Computed values

1. CuAlxGa1−xSe2 (x = 0.75) (I-42d, no. 122), random solid solution: HSE06 computed band gap Eg 2.0 eV
2. Ba2Fe2N3(110) slab (Cmce, no. 64), outermost layer a half-occupied layer of N, subsurface Ba: r2SCAN direction-averaged surface stress (tensile positive) -1.0 N/m
3. RuSi1−xGex (x = 0.25) (P2_13, no. 198), random solid solution: r2SCAN enthalpy of mixing 9.5 meV/atom, alloy interaction parameter 0.101 eV per shared site, mass density 8.73 g/cm^3, unit-cell volume increase over the Vegard value 0.1 %
4. Sr2ZnBiP (P21/m), O on Bi's site, in the growth that favours it most: r2SCAN+rVV10 with HSE06 band edges energy of defect formation with the Fermi level at the gap centre 2.95 eV
5. ScInSe2 (R3m, no. 160), indium antisite on the selenium site (InSe), under growth conditions most conducive to the defect, on the 3a site at (0, 0, 0.6): r2SCAN+rVV10 with HSE06 band edges (remark: further charges may be stable) formation energy in the +1 charge state with the Fermi level at the valence band maximum 2.21 eV, formation energy in the -1 charge state with the Fermi level at the valence band maximum 2.21 eV, formation energy in the -2 charge state with the Fermi level at the valence band maximum 2.32 eV, formation energy in the -3 charge state with the Fermi level at the valence band maximum 2.42 eV
6. FexLa1−xPd3 (x = 0.5) (Pm-3m, no. 221), random solid solution: r2SCAN mean magnitude of ms(Fe) inside atomic spheres 3.66 μ_B, mean magnitude of ms(Pd) inside atomic spheres 0.14 μ_B
7. orthorhombic perovskite barium zirconium sulfide(010) slab, outermost layer S, subsurface Zr and, on the other side, outermost layer BaS, subsurface S: r2SCAN+rVV10 mean surface energy γ 0.75 J/m², occupied surface-state energy relative to the VBM 0.96 eV, directionally averaged mean tensile surface stress f 0.9 N/m
8. BaAu2SnS4(010) slab (C222_1, no. 20), outermost layer Ba, subsurface 2 S, from the bulk band edges: r2SCAN+rVV10 conduction band minimum below the vacuum level 2.4 eV
9. C8H10Cl2MnN4O2 (C2/c), (100) surface, ending in H over C: r2SCAN+rVV10 surface energy per unit area 0.1 J/m²
10. SrZr4(AsO4)6 (R-3, no. 148), strontium vacancy (VSr): r2SCAN with HSE06 band edges luminescence band width at 300 K for capture of an electron by the defect with charge -1 0.83 eV
11. Sr2LaSbO6(010) slab (P2_1/c, no. 14), outermost layer O, subsurface O and SrO: r2SCAN surface energy per unit area 1.1 J/m²
12. CuP10(100) slab (P-1, no. 2), outermost layer 4 P, subsurface 3 P, from the bulk band edges: r2SCAN+rVV10 conduction band minimum below the vacuum level 4.0 eV